First-principles data

Compound	Space group	System	Method	Remark	Result
BaIn2Te4 (barium indium telluride)	P4/nbm	-	HSE12	-	calculated band gap 1.79 eV
Sc4AuSeS2	P2/m	neutral Sc vacancy (next to 1 Au, 3 S and 2 Se), 32-atom cell	mBEEF	-	density of states within about 0.4 eV of the Fermi level 0.529 states/eV per atom
intermetallic CoPd2Ni4	R3m	-	PBEsol	-	volume 11.8 Å³/atom
BaAgI3 (barium silver iodide)	C2/m	-	HSE06	-	formation energy -1.43 eV/atom
intermetallic CaRhBi2	P4/nmm	-	r2SCAN+D3(BJ)+SOC	doubtful: it includes the strain energy of another functional's geometry	formation energy -0.53 eV/atom
intermetallic UIrSn	P-62m	-	PBEsol	-	net magnetic moment 0.70 μB/atom
SiSn	Fmmm	-	r2SCAN	-	density of states within about 0.4 eV of the Fermi level 0.089 states/eV per atom
NaAgC2 (sodium silver carbide)	P4/mmm	(1 1 0) surface, 13.1 Å thick	PBEsol	-	calculated smallest direct gap 1.737 eV
intermetallic Ti3CuZn2 (1 1 0)	P4/mmm	7.8 Å thick	HSE06	-	calculated band gap 0.00 eV
wurtsalt ZnZrN2 (11-20)	-	6.5 Å thick	HSE06	-	ionization energy 4.93 eV
4Ha-TaSe2	-	vanadium atom occupying a Ta lattice site (site 1 of 3), 1 of 12 replaced	HSE06+D3(BJ)	doubtful: the cells may be in different spin or electronic states, so their differences needn't come from the stated change	density of states within about 0.4 eV of the Fermi level 0.203 states/eV per atom; spin polarisation near the Fermi level -51.07 %; net spin moment of the cell 11.2 μB
intermetallic FePdNi6	P-6m2	Mn atom occupying a Ni lattice site (site 1 of 2), 1 of 18 replaced	r2SCAN	-	lattice constant a 5.056 Å; lattice constant c 4.114 Å; mean distance from the doped site to its 12 nearest neighbours 2.550 Å; change in volume per atom 1.162 %